compound & space group & method & magnetic moment [μ_B/atom] \\
\hline
Cd2SnGeP4 & I-4 & HSEsol & 0.00 \\
Ba4Ga4SnSe12 & No. 114 & r²SCAN+rVV10 & 0.00 \\
pilsenite (Bi4Te3) & No. 166 & optB86b-vdW & 0.00 \\
BaCu2Sb2 & No. 129 & DFT (r2SCAN) & 0.00 \\